Simulation summary

Al5InAs5P [Cm] was studied in MS2 (remark: doubtful: it includes the strain energy of another functional's geometry), where its mixing energy relative to In₆As₅P and Al₆As₅P in the Cm structure equals 6.154 meV per atom.